Calculated properties

formula & symmetry & system & theory & remark & result \\
\hline
3C-SiC & - & O at the C position (O_C), charge +1, 1 unpaired electron, no free-carrier scattering, 1e20 defects/cm³ & PBEsol (partly with r²SCAN force constants) + T-matrix and Boltzmann transport & the same calculation in r2SCAN missed its lab check on dopants that give free carriers; the defect's scattering is probably a little low; leaves out scattering by the defect's spin or reorientation & suppression of the phonon thermal conductivity at 300 K 46 %; additional thermal resistivity at 300 K 1.8 m K/kW \\
alpha-Si3N4 & No. 159 & Pt at the Si position (Pt_Si), on the 6c site with 4 N neighbours at a mean 1.74 Å & DFT (r2SCAN) & - & shortest Pt–N bond length, q = -2 2.03 Å; platinum displacement from the lattice site in the -2 charge state 0.50 Å; shortest Pt–N bond length, q = -3 2.05 Å; platinum displacement from the lattice site in the -3 charge state 0.64 Å; shortest Pt–N bond length, q = -4 2.06 Å; platinum displacement from the lattice site in the -4 charge state 0.78 Å \\